| compound | space group | functional | result |
|---|---|---|---|
| TaMo6 | R-3, rhombohedral | r2SCAN | elastic constant C15 23.0 GPa |
| RhPdCuGa | F-43m, cubic | r2SCAN | elastic constant C11 262 GPa; elastic constant C12 164 GPa; elastic constant C44 101 GPa |